Computed values

bare Ni(111), Cl atom (in ClMoO2; bonded to Mo) of reacted MoO2Cl2 (split into ClMoO2 (on Ni) and Cl (on Ni)), coverage 1.20 per nm² / r2SCAN+rVV10 (remark: other products may be lower) / bond length d(Cl-Mo): 2.27 Å / height along the surface normal, measured from the adsorbate-free slab's topmost heavy atom: 3.5 Å
clean CoSi2(111) surface with Si–Co–Si trilayer termination, Cl atom (bonded to Mo, and to Si of the surface; one of 2 alike) of intact adsorbed MoCl5, 0.91 nm⁻² coverage / r2SCAN+rVV10 (remark: at best metastable, as a reacted form is lower) / bond length d(Cl-Mo): 2.47 Å / d(Cl–Si_surf): 2.24 Å / height along the surface normal, measured from the adsorbate-free slab's topmost heavy atom: 2.2 Å